Relaxed structures from a DFT study of these cases:
- an O vacancy with 2 N in place of 2 O beside it near the interface of amorphous Al2O3 on ZnO(11-20)
- an O vacancy near the interface of amorphous Al2O3 on ZnO(11-20)

They can include metastable forms and reference structures, such as a clean host or a free molecule. Learned potentials proposed many of the starting structures, and made any amorphous part.

A periodic cell (Al50N2O136Zn64), relaxed in r2SCAN:
252
Lattice="11.2082 0 0 0 10.4233 0 0 0 24.4161" pbc="T T T"
Zn 7.517 2.679 0.269
O 3.926 7.151 0.539
O 9.661 1.708 0.62
Zn 3.817 5.152 0.639
O 7.562 10.043 0.594
Zn 9.552 10.179 0.589
O 7.536 4.594 0.708
Zn 1.858 2.604 0.806
O 1.866 4.612 0.79
Zn 1.985 7.92 0.777
Zn 7.647 7.927 0.842
O 1.979 9.821 0.784
Zn 3.731 0.057 0.937
O 3.772 2.061 0.863
Zn 9.29 5.233 0.948
O 9.475 7.261 0.868
O 6.718 2.089 2.186
Zn 6.627 5.217 2.248
Zn 6.727 0.137 2.293
Zn 10.342 2.534 2.254
O 4.724 4.656 2.304
Zn 4.826 7.815 2.258
O 4.878 9.803 2.333
O 10.386 9.768 2.336
Zn 1.026 10.414 2.337
O 1.029 1.973 2.407
Zn 4.88 2.694 2.394
O 10.404 4.527 2.381
O 1.131 7.188 2.436
O 6.677 7.21 2.368
Zn 10.489 7.818 2.44
Zn 1.025 5.239 2.487
Zn 7.606 2.648 3.845
Zn 3.912 0.012 3.946
Zn 9.476 0.013 3.93
O 9.462 1.985 3.92
O 7.577 4.618 3.908
O 3.915 7.231 3.91
O 7.613 9.816 3.891
O 3.909 1.993 3.95
Zn 2.035 2.6 3.97
O 2.024 4.575 4.015
Zn 9.446 5.194 3.99
Zn 3.866 5.258 3.959
O 9.482 7.17 3.999
Zn 7.625 7.835 3.964
Zn 2.056 7.866 4.015
O 2.042 9.831 3.954
Zn 6.716 0.023 5.527
O 6.71 1.999 5.503
Zn 10.43 2.61 5.51
Zn 6.679 5.238 5.524
Zn 4.845 7.838 5.543
O 4.856 9.81 5.543
O 10.443 9.793 5.527
Zn 1.093 0.014 5.554
O 1.087 1.986 5.578
Zn 4.85 2.635 5.557
O 4.812 4.611 5.559
O 10.427 4.583 5.579
Zn 1.077 5.22 5.617
O 1.104 7.195 5.604
O 6.704 7.212 5.588
Zn 10.443 7.816 5.582
Zn 3.922 0.019 7.147
Zn 9.524 -0.001 7.141
O 9.514 1.971 7.137
Zn 7.649 2.61 7.126
O 7.633 4.583 7.109
O 2.063 9.8 7.14
O 7.662 9.806 7.134
O 3.919 1.996 7.168
Zn 2.053 2.622 7.161
O 2.026 4.592 7.215
Zn 3.884 5.231 7.183
Zn 9.496 5.202 7.204
O 3.922 7.207 7.17
O 9.515 7.179 7.194
Zn 2.055 7.828 7.202
Zn 7.659 7.832 7.189
Zn 1.133 0.007 8.745
Zn 10.462 2.604 8.723
Zn 6.679 5.24 8.694
O 4.89 9.81 8.734
O 10.49 9.766 8.734
O 1.126 1.983 8.786
O 6.754 1.971 8.768
Zn 4.903 2.629 8.754
O 4.821 4.6 8.791
O 10.447 4.57 8.81
O 1.141 7.178 8.825
O 6.741 7.215 8.827
Zn 4.877 7.839 8.774
Zn 10.479 7.785 8.788
Zn 6.755 10.42 8.771
Zn 1.102 5.199 8.852
O 7.614 4.601 10.245
Zn 3.969 0.037 10.335
O 9.533 1.922 10.339
Zn 2.148 2.646 10.318
O 2.129 9.76 10.282
Zn 9.55 10.37 10.322
O 4.005 2.019 10.389
Zn 7.667 2.648 10.383
O 9.558 7.135 10.398
O 4.02 7.177 10.411
Zn 2.156 7.787 10.381
Zn 7.693 7.762 10.449
O 7.704 9.739 10.359
O 2.049 4.608 10.46
Zn 9.48 5.135 10.455
Zn 3.93 5.198 10.45
Zn 10.593 2.564 11.821
O 1.237 1.844 11.934
O 4.936 9.754 11.896
O 6.77 1.866 12.029
O 10.56 4.496 12.017
Zn 6.774 5.167 12.035
Zn 10.512 7.64 12.024
O 10.581 9.72 11.951
Zn 1.293 10.276 11.966
Zn 6.803 10.29 12.037
Zn 4.905 2.635 12.074
O 4.869 4.644 12.112
O 1.274 7.237 12.104
Zn 4.907 7.754 12.081
Zn 1.206 5.181 12.242
O 6.831 7.233 12.267
N 7.981 4.296 13.12
O 2.639 9.48 13.188
O 3.716 1.605 13.29
O 9.361 1.625 13.316
O 2.551 4.133 13.294
O 8.126 9.46 13.296
Al 2.16 2.416 13.385
Al 7.758 2.563 13.383
O 3.732 6.858 13.409
Al 9.689 10.26 13.392
Al 2.236 7.815 13.519
Al 4.172 10.333 13.471
Al 9.616 4.945 13.575
N 9.6 6.932 13.612
Al 7.927 7.692 13.634
Al 3.982 5.088 13.719
O 0.471 5.462 14.273
O 0.774 2.748 14.394
O 5.533 9.953 14.451
O 10.95 0.193 14.574
O 7.004 1.858 14.847
Al 10.462 2.031 14.768
O 4.942 4.066 14.824
Al 10.978 6.931 14.875
O 1.083 8.165 14.881
O 9.661 3.737 14.964
Al 1.365 4.298 15.347
Al 6.856 0.107 15.39
O 7.537 7.514 15.406
O 2.931 5.507 15.578
Al 0.919 9.835 15.673
O 2.336 0.347 15.794
O 8.609 9.946 15.821
Al 6.211 3.124 15.887
O 2.41 3.083 16.233
O 6.864 4.836 16.239
Al 3.862 4.046 16.295
Al 6.402 6.538 16.411
O 10.237 7.035 16.445
O 4.997 7.628 16.367
Al 8.876 8.172 16.433
O 10.116 1.909 16.518
Al 9.91 3.679 16.7
O 0.225 4.568 16.747
O 4.717 2.513 16.832
Al 3.114 1.475 16.927
Al 3.497 6.651 16.99
Al 9.552 0.364 17.124
O 6.339 10.404 17.082
O 11.039 9.762 17.19
O 7.271 2.716 17.351
O 4.508 5.242 17.537
O 1.756 6.732 17.656
Al 5.002 9.058 17.664
Al 7.359 4.532 17.928
O 3.904 10.413 17.885
Al 0.195 5.908 17.96
O 9.14 4.424 18.127
O 7.136 6.527 18.055
O 8.851 8.664 18.104
Al 6.991 1.218 18.22
O 3.844 7.82 18.433
O 8.679 0.767 18.604
O 2.151 1.543 18.556
Al 10.886 8.952 18.817
O 2.776 4.101 19.037
Al 7.53 7.968 19.016
Al 4.488 4.465 19.134
O 10.723 7.184 19.131
Al 2.282 7.591 19.117
Al 2.766 0.026 19.214
Al 1.322 2.999 19.199
O 6.109 9.022 19.19
O 6.238 4.103 19.271
O 0.344 4.666 19.306
O 1.514 9.165 19.259
O 10.853 2.314 19.383
Al 9.949 3.895 19.71
O 6.277 1.412 19.928
Al 9.664 1.222 20.127
O 10.32 9.893 20.229
O 8.63 2.738 20.325
O 2.139 6.585 20.488
Al 5.695 10.199 20.468
Al 6.958 3.074 20.55
O 8.134 7.595 20.605
Al 9.818 6.867 20.65
O 3.886 10.225 20.672
Al 2.367 4.763 20.768
O 4.215 4.706 20.881
O 9.497 5.152 20.934
O 1.679 3.048 20.982
O 6.887 4.33 21.837
O 11.014 7.568 21.784
O 6.634 9.601 21.855
O 1.369 0.106 22.04
O 10.14 1.143 22.002
Al 10.858 9.887 21.967
Al 1.597 7.071 22.15
Al 5.316 5.04 22.185
O 5.463 6.798 22.202
Al 7.106 7.72 22.188
Al 1.622 1.908 22.256
O 1.875 5.271 22.441
Al 3.128 10.067 22.351
Al 8.653 4.884 22.532
O 2.929 8.23 22.551
O 3.293 1.535 22.732
O 8.46 6.71 22.877
O 8.779 3.25 23.144
Al 10.12 2.227 23.409
Al 4.57 7.893 23.431
O 10.138 9.178 23.443
O 6.115 1.54 23.632
O 0.675 2.679 23.567
O 4.638 4.132 23.563
O 10.316 5.27 23.627
Al 10.207 7.321 23.573
O 4.508 9.776 23.585
Al 6.354 10.132 23.614
Al 4.544 2.356 23.689
Al 0.855 5.106 23.826
O 0.858 6.988 23.939
O 6.382 8.224 23.85

A periodic cell (Al50N2O136Zn64, charge +1, net moment 1 μB), relaxed in r2SCAN:
252
Lattice="11.2082 0 0 0 10.4233 0 0 0 24.4161" pbc="T T T"
Zn 7.518 2.665 0.272
O 3.924 7.142 0.54
O 9.65 1.701 0.621
Zn 3.819 5.141 0.645
O 7.56 10.031 0.598
Zn 9.548 10.171 0.589
O 7.541 4.574 0.73
Zn 1.856 2.594 0.804
O 1.866 4.602 0.79
Zn 1.985 7.909 0.777
Zn 7.643 7.916 0.846
O 1.982 9.81 0.778
Zn 3.733 0.045 0.937
O 3.77 2.05 0.865
Zn 9.293 5.222 0.948
O 9.47 7.25 0.869
O 6.715 2.072 2.195
Zn 10.343 2.523 2.249
Zn 6.727 0.121 2.295
O 4.728 4.643 2.311
Zn 6.633 5.202 2.265
Zn 4.827 7.798 2.256
O 4.88 9.786 2.333
O 10.391 9.755 2.333
Zn 1.03 10.402 2.329
O 1.029 1.96 2.408
Zn 4.88 2.68 2.392
O 10.411 4.514 2.382
O 1.133 7.174 2.439
O 6.679 7.194 2.377
Zn 10.491 7.805 2.434
Zn 1.033 5.224 2.489
Zn 7.611 2.636 3.839
Zn 9.48 -0.001 3.92
O 9.465 1.971 3.92
O 7.584 4.604 3.936
O 3.922 7.215 3.919
O 2.049 9.816 3.95
O 7.619 9.799 3.894
Zn 3.919 10.418 3.942
O 3.913 1.977 3.956
Zn 2.041 2.584 3.962
O 2.036 4.559 4.018
Zn 3.88 5.242 3.967
Zn 9.454 5.182 3.983
O 9.488 7.157 4.001
Zn 7.629 7.817 3.967
Zn 2.063 7.852 4.01
Zn 1.103 0.001 5.543
Zn 6.724 0.009 5.52
O 6.718 1.986 5.508
Zn 4.857 2.62 5.55
Zn 10.441 2.597 5.494
Zn 4.856 7.823 5.541
O 4.866 9.795 5.544
O 10.453 9.782 5.522
O 1.096 1.973 5.582
O 4.828 4.596 5.575
O 10.442 4.57 5.578
Zn 1.094 5.208 5.611
Zn 6.695 5.222 5.552
O 1.115 7.182 5.609
O 6.715 7.195 5.604
Zn 10.456 7.807 5.57
Zn 3.934 0.007 7.138
O 9.524 1.965 7.134
Zn 2.067 2.613 7.149
Zn 7.664 2.604 7.105
O 2.076 9.79 7.136
O 7.673 9.792 7.137
Zn 9.532 10.415 7.121
O 3.931 1.985 7.176
O 2.052 4.582 7.217
O 7.646 4.58 7.169
Zn 3.913 5.221 7.194
Zn 9.512 5.203 7.18
O 3.94 7.195 7.184
O 9.527 7.175 7.195
Zn 2.074 7.819 7.192
Zn 7.668 7.819 7.193
Zn 1.149 0.006 8.727
Zn 4.909 2.628 8.745
Zn 10.485 2.6 8.697
O 4.904 9.801 8.735
O 10.504 9.772 8.725
O 1.143 1.983 8.792
O 6.763 1.973 8.759
O 4.853 4.6 8.824
O 10.464 4.567 8.799
Zn 1.124 5.198 8.829
Zn 6.714 5.225 8.76
O 1.155 7.174 8.829
Zn 4.896 7.829 8.774
Zn 10.501 7.795 8.765
Zn 6.76 10.419 8.751
O 6.763 7.197 8.855
Zn 3.983 0.038 10.321
O 9.551 1.936 10.335
Zn 2.176 2.64 10.309
Zn 7.686 2.616 10.341
O 2.144 9.762 10.273
Zn 9.564 10.378 10.299
O 4.029 2.021 10.398
O 7.638 4.593 10.38
Zn 9.52 5.173 10.402
O 4.035 7.183 10.425
O 9.568 7.154 10.388
Zn 2.171 7.792 10.371
Zn 7.71 7.799 10.449
O 7.711 9.77 10.363
O 2.063 4.604 10.454
Zn 3.942 5.208 10.459
Zn 10.65 2.551 11.789
O 1.268 1.851 11.945
O 10.602 9.736 11.934
O 4.948 9.784 11.9
Zn 1.316 10.287 11.95
O 6.799 1.923 12.037
O 10.545 4.485 11.994
Zn 10.526 7.664 12.007
Zn 6.807 10.32 12.033
Zn 4.897 2.645 12.081
O 4.87 4.653 12.147
Zn 6.737 5.225 12.066
O 1.282 7.231 12.108
Zn 4.904 7.787 12.088
Zn 1.223 5.186 12.192
O 6.833 7.238 12.282
N 8.03 4.327 13.115
O 2.653 9.494 13.177
O 3.721 1.632 13.312
O 9.366 1.637 13.297
O 2.52 4.157 13.312
O 8.139 9.482 13.273
Al 2.155 2.427 13.421
Al 7.781 2.526 13.409
O 3.738 6.876 13.417
Al 9.703 10.267 13.366
Al 2.246 7.836 13.514
Al 4.176 10.358 13.478
Al 9.77 4.989 13.59
N 9.597 6.954 13.59
Al 7.932 7.729 13.635
Al 3.955 5.109 13.749
O 0.379 5.454 14.262
O 0.721 2.784 14.369
O 5.548 9.98 14.443
O 10.936 0.199 14.571
Al 10.444 2.022 14.77
O 4.928 4.085 14.838
O 6.992 1.895 14.857
O 9.562 3.745 14.944
Al 10.965 6.977 14.873
O 1.088 8.176 14.871
Al 1.339 4.313 15.338
Al 6.842 0.132 15.418
O 7.524 7.53 15.393
O 2.898 5.517 15.565
Al 0.906 9.845 15.679
O 2.316 0.375 15.756
O 8.586 9.971 15.825
Al 6.174 3.131 15.924
O 2.379 3.086 16.2
O 6.868 4.845 16.221
Al 3.827 4.051 16.302
Al 6.389 6.55 16.404
O 10.213 7.078 16.423
O 4.981 7.636 16.362
Al 8.849 8.197 16.438
O 10.089 1.927 16.508
Al 9.866 3.695 16.694
O 0.178 4.592 16.713
O 4.679 2.517 16.833
Al 3.088 1.472 16.925
Al 3.486 6.66 16.995
O 6.314 0.006 17.096
Al 9.538 0.377 17.137
O 11.028 9.778 17.189
O 7.243 2.727 17.361
O 4.493 5.243 17.527
O 1.745 6.73 17.653
Al 4.983 9.061 17.677
Al 7.343 4.555 17.933
O 3.864 10.401 17.863
Al 0.192 5.899 17.972
O 7.122 6.537 18.044
O 9.119 4.431 18.127
O 8.832 8.68 18.105
Al 6.98 1.229 18.243
O 3.834 7.812 18.438
O 2.132 1.543 18.544
O 8.666 0.779 18.609
Al 10.876 8.952 18.819
O 2.769 4.098 19.032
Al 7.517 7.974 19.022
Al 4.477 4.471 19.137
O 10.707 7.179 19.121
Al 2.271 7.587 19.123
Al 2.749 0.027 19.215
Al 1.31 2.994 19.209
O 6.095 9.03 19.19
O 6.227 4.116 19.272
O 0.331 4.649 19.284
O 1.501 9.16 19.251
O 10.841 2.307 19.388
Al 9.935 3.888 19.71
O 6.26 1.419 19.938
Al 9.654 1.219 20.142
O 10.308 9.889 20.227
O 8.616 2.738 20.323
O 2.122 6.572 20.485
Al 5.685 10.2 20.48
Al 6.947 3.083 20.558
O 8.123 7.589 20.602
Al 9.808 6.866 20.654
O 3.875 10.224 20.665
Al 2.37 4.755 20.781
O 4.211 4.703 20.883
O 9.499 5.148 20.931
O 1.675 3.045 20.984
O 6.884 4.336 21.839
O 11.011 7.571 21.779
O 6.63 9.596 21.856
O 1.363 0.102 22.032
O 10.13 1.135 22.003
Al 10.852 9.877 21.967
Al 5.311 5.039 22.192
O 5.457 6.795 22.2
Al 1.591 7.067 22.152
Al 7.1 7.714 22.192
Al 1.618 1.901 22.259
O 1.876 5.268 22.446
Al 3.12 10.061 22.352
Al 8.656 4.88 22.532
O 2.925 8.224 22.545
O 3.29 1.528 22.732
O 8.462 6.707 22.871
O 8.774 3.245 23.14
Al 10.114 2.221 23.41
Al 4.566 7.886 23.432
O 10.134 9.172 23.445
O 6.113 1.532 23.636
O 0.669 2.667 23.569
O 4.636 4.124 23.565
O 10.315 5.263 23.625
Al 10.203 7.317 23.575
O 4.505 9.768 23.582
Al 6.353 10.124 23.618
Al 4.542 2.347 23.691
Al 0.854 5.102 23.83
O 0.852 6.983 23.938
O 6.379 8.215 23.853

A periodic cell (Al50N2O136Zn64, charge +1, net moment 1 μB), relaxed in r2SCAN:
252
Lattice="11.2082 0 0 0 10.4233 0 0 0 24.4161" pbc="T T T"
Zn 7.521 2.716 0.249
O 3.938 7.172 0.519
O 9.688 1.748 0.586
Zn 3.823 5.17 0.616
O 7.559 10.067 0.581
Zn 9.555 10.215 0.597
O 7.546 4.634 0.691
O 3.78 2.091 0.841
Zn 1.86 2.627 0.791
O 1.857 4.628 0.761
O 9.461 7.303 0.849
Zn 1.981 7.921 0.781
Zn 7.622 7.957 0.825
O 1.992 9.822 0.811
Zn 3.739 0.082 0.929
Zn 9.302 5.271 0.964
O 6.728 2.109 2.188
Zn 6.73 0.151 2.29
Zn 10.344 2.539 2.258
O 4.728 4.667 2.288
Zn 6.639 5.226 2.256
Zn 4.821 7.823 2.259
O 4.878 9.815 2.333
O 1.038 1.984 2.396
Zn 4.88 2.7 2.391
O 10.401 4.54 2.395
O 1.115 7.197 2.446
O 6.681 7.224 2.371
O 10.379 9.788 2.351
Zn 1.03 10.416 2.356
Zn 1.034 5.244 2.476
Zn 10.466 7.832 2.456
Zn 3.903 0.003 3.948
O 9.477 1.988 3.94
Zn 7.617 2.653 3.85
O 7.582 4.627 3.937
O 3.906 7.228 3.915
O 7.614 9.814 3.887
Zn 9.481 0.006 3.968
O 3.91 1.99 3.952
Zn 2.029 2.591 3.986
O 2.023 4.573 4.018
Zn 9.459 5.195 4.021
Zn 3.875 5.25 3.957
O 9.487 7.178 4.044
Zn 7.617 7.828 3.987
Zn 2.035 7.855 4.041
O 2.029 9.826 3.99
Zn 6.712 0.013 5.516
O 6.721 1.996 5.518
Zn 10.437 2.593 5.547
O 1.1 1.975 5.617
Zn 4.849 2.618 5.562
O 4.825 4.598 5.564
O 10.428 4.575 5.627
Zn 1.089 5.203 5.632
Zn 6.699 5.221 5.576
O 1.093 7.182 5.649
O 6.706 7.2 5.634
Zn 4.838 7.821 5.551
O 4.848 9.798 5.554
O 10.431 9.783 5.583
Zn 1.087 10.418 5.6
Zn 10.425 7.803 5.661
Zn 7.675 2.601 7.123
O 7.661 9.781 7.117
O 3.928 1.972 7.188
O 9.538 1.957 7.199
Zn 2.054 2.587 7.223
O 2.044 4.566 7.24
O 7.646 4.581 7.2
Zn 3.909 5.205 7.191
O 3.905 7.184 7.186
O 2.042 9.776 7.209
Zn 3.902 10.414 7.151
Zn 9.528 10.394 7.221
Zn 9.519 5.193 7.259
O 9.511 7.172 7.317
Zn 2.025 7.797 7.267
Zn 7.644 7.809 7.252
Zn 6.736 10.415 8.712
O 6.775 1.974 8.785
Zn 4.904 2.597 8.769
Zn 10.495 2.573 8.793
O 4.882 4.574 8.801
Zn 6.744 5.217 8.822
Zn 4.871 7.811 8.77
O 10.47 9.734 8.832
O 4.872 9.785 8.755
Zn 1.111 10.393 8.822
O 1.159 1.955 8.883
O 10.449 4.554 8.894
Zn 1.119 5.159 8.863
O 1.083 7.139 8.897
O 6.745 7.192 8.939
Zn 10.421 7.759 8.961
O 7.742 9.727 10.25
Zn 3.895 0.002 10.325
Zn 7.76 2.655 10.323
O 9.592 1.91 10.428
O 4.019 1.979 10.418
Zn 3.949 5.146 10.412
O 3.889 7.13 10.358
O 2.066 9.728 10.403
Zn 2.138 2.558 10.488
O 2.078 4.544 10.471
O 7.678 4.627 10.458
Zn 2.015 7.761 10.486
Zn 9.6 10.332 10.489
Zn 9.587 5.119 10.572
Zn 7.699 7.785 10.567
O 9.566 7.114 10.701
Zn 6.845 0.038 11.791
Zn 4.761 7.767 11.928
O 4.984 9.796 11.869
O 6.841 2.002 12.004
Zn 10.699 2.295 11.985
Zn 4.901 2.559 12.084
O 10.605 4.328 12.12
O 4.964 4.582 12.074
O 10.534 9.732 12.117
Zn 1.236 10.234 12.145
O 1.385 1.782 12.179
Zn 1.238 5.105 12.183
Zn 6.858 5.248 12.196
O 1.216 7.147 12.29
O 6.627 7.267 12.353
Zn 10.391 7.715 12.386
O 7.948 9.56 13.11
O 2.742 9.383 13.194
O 2.521 4.135 13.345
N 8.172 4.34 13.261
O 3.838 1.57 13.446
O 9.368 1.588 13.417
Al 7.825 2.493 13.423
O 3.783 6.778 13.409
Al 4.24 10.276 13.462
Al 4.037 5.02 13.566
Al 2.322 7.748 13.597
Al 2.232 2.384 13.788
Al 9.981 4.47 13.829
Al 6.936 8.3 13.803
Al 9.606 9.854 13.804
N 9.85 7.996 14.318
O 0.541 2.864 14.371
O 0.2 5.443 14.414
O 5.705 9.658 14.375
O 11.114 0.153 14.598
O 6.783 1.955 14.758
O 4.927 4.211 14.842
Al 10.423 1.818 14.905
Al 11.171 7.035 15.118
O 1.415 8.067 15.121
Al 6.86 0.254 15.342
O 9.505 3.531 15.254
O 7.294 7.414 15.309
Al 1.275 4.276 15.414
O 8.6 10.278 15.469
O 2.449 0.328 15.711
O 2.529 2.931 15.743
O 2.691 5.481 15.747
Al 1.021 9.795 15.728
Al 6.189 3.19 15.941
Al 8.928 7.734 16.006
Al 3.798 4.113 16.247
O 6.887 4.835 16.23
O 4.867 7.692 16.302
Al 6.19 6.466 16.458
O 10.293 6.659 16.595
O 10.193 1.635 16.662
Al 3.185 1.458 16.864
O 4.676 2.641 16.892
O 6.306 0.084 16.984
Al 9.979 3.371 16.965
O 0.35 4.263 16.965
Al 3.381 6.712 16.989
Al 9.436 0.011 17.099
O 11.107 9.605 17.193
O 7.332 2.711 17.322
O 4.577 5.365 17.426
O 8.665 8.696 17.509
Al 4.998 9.076 17.626
O 1.694 6.806 17.757
O 3.932 0.03 17.861
Al 7.437 4.585 17.909
Al 0.119 5.908 18.001
O 7.129 6.532 18.006
Al 7.02 1.226 18.201
O 9.199 4.434 18.187
O 2.154 1.595 18.415
O 3.891 7.83 18.44
O 8.652 0.639 18.61
O 2.785 4.159 18.819
Al 7.604 8.052 18.8
Al 11.138 8.985 18.875
Al 4.505 4.508 19.034
Al 1.316 3.065 19.056
O 10.639 7.288 19.137
O 6.165 9.105 19.083
Al 2.831 0.146 19.213
O 6.253 4.136 19.202
Al 2.369 7.639 19.173
O 10.829 2.406 19.265
O 1.652 9.234 19.315
O 0.396 4.762 19.45
Al 9.965 3.958 19.788
O 6.284 1.458 19.881
Al 9.685 1.244 20.051
O 10.41 9.946 20.172
O 8.641 2.751 20.294
Al 5.736 10.239 20.416
Al 6.964 3.116 20.506
O 2.17 6.64 20.51
O 8.133 7.73 20.453
Al 2.279 4.806 20.663
Al 9.764 6.961 20.68
O 3.931 10.296 20.651
O 1.749 3.022 20.835
O 4.164 4.735 20.77
O 9.463 5.224 20.936
O 6.86 4.372 21.788
O 11.029 7.648 21.771
O 6.642 9.648 21.815
O 10.163 1.186 21.941
O 1.392 0.162 22.014
Al 10.889 9.927 21.951
Al 5.267 5.079 22.092
O 5.451 6.84 22.134
Al 7.093 7.788 22.092
Al 1.646 1.972 22.195
Al 1.596 7.091 22.163
Al 3.145 10.113 22.336
O 1.799 5.257 22.367
Al 8.633 4.94 22.533
O 2.929 8.272 22.539
O 3.302 1.584 22.709
O 8.491 6.812 22.75
O 8.769 3.285 23.1
Al 10.117 2.264 23.361
Al 4.577 7.922 23.407
O 10.169 9.24 23.442
O 0.674 2.775 23.49
O 4.614 4.178 23.497
O 6.124 1.579 23.619
O 10.279 5.32 23.616
Al 10.221 7.378 23.565
O 4.518 9.812 23.57
Al 6.361 10.167 23.592
Al 4.553 2.4 23.665
Al 0.824 5.071 23.782
O 6.394 8.249 23.794
O 0.866 6.986 23.924
